LDA run on orthorhombic Ge₂MoSi₂Ti (Amm2, #38) finished: calculated band-gap energy = 0.00 eV